First-principles data

r²SCAN run on CdGa7Al7PbAs16 (C2) finished: bulk modulus B = 70 GPa
r²SCAN run on Yb3Ga2As2S2 (R-3m) finished: bulk modulus B = 65 GPa